Simulation summary

We ran DFT-r2SCAN on a neutral native Cl interstitial in tetragonal Cs₂SnCl₄Br₂ (No. 139) (cell size N_atoms = 36) and found that its maximum displacement of a host atom from its unrelaxed position is 0.887 Å. When a neutral native Nb interstitial in tetragonal Ca₆NbO₈ (No. 139) (cell size N_atoms = 30) is calculated with DFT-r2SCAN, the maximum displacement of a host atom from its unrelaxed position is 0.180 Å.